We ran r2SCAN meta-GGA on Ti solute atom at a CSL interface of Mo(110) and Ru(0001) (most stable site, one solute atom per 1.05 nm², matched at 15:16 surface cells, rotated by 24.7°, Ru strained by 3% and 0.9%) (remark: an idealized interface, with no sites tried inside the Ru) and found that its shortest Ti-Ru distance from the solute is 2.55 Å, its shortest Ti-Mo distance from the solute is 2.73 Å, its Bader charge of the Ti solute is 1.28 e and its Voronoi volume of the Ti solute is 16.0 Å³.